First-principles data

Crystal, Symmetry, Case, Method, Work function φ [eV]
CoIn8, P-62m, "(10-10) surface, 6.7 Å film", r2SCAN, 4.37